Calculated properties

crystal & space group & case & theory & energy relative to the unstrained cell [meV/atom] & mean in-plane stress, positive in tension [GPa] \\
\hline
Sn3Ge4Si3 & Cm, #8 & +2% biaxial strain in the (11-20) plane & GFN1-xTB (tight binding) & 7.167 & 2.170 \\